Cr4AlS8 (No. 216), on the lattice of Mo4AlS8 by BLYP => DOS within ~0.4 eV of EF 0.532 states/eV per atom, DOS spin polarization near EF 21.49 %, maximum site-projected spin moment 2.301 Bohr magnetons
W3MoGeSi7 (No. 107), +3% biaxial strain in the (110) plane, other dimensions held by DFT-PBE => DOS within ~0.4 eV of EF 0.196 states/eV per atom, strain energy 37.49 meV per atom, direction-averaged in-plane stress σip (positive for tension) 13.68 GPa
CrTi5ZrN7 (No. 107), +3.6% shear strain between [001] and [100] by DFT-PBEsol => DOS within ~0.4 eV of EF 0.415 states/eV per atom, DOS spin polarization near EF 1.40 %, maximum site-projected spin moment 1.872 Bohr magnetons, strain energy 5.504 meV per atom, stress in shear 5.071 GPa
Nb2CrN3 (No. 187) by DFT (r2SCAN) => DOS within ~0.4 eV of EF 0.441 states/eV per atom